rhombohedral Ga2MgAs2 [R-3m] by r2SCAN => formation energy of the most stable exchange antisite pair 1.30 eV
CsGeTaS5 [P-1] by r2SCAN => formation energy of the most stable exchange antisite pair 1.22 eV
monoclinic Ni8Co4Fe [C2/m] by r2SCAN => formation energy of the most stable exchange antisite pair -0.13 eV
hexagonal InRhLa [P-62m] by r2SCAN => formation energy of the most stable exchange antisite pair 1.37 eV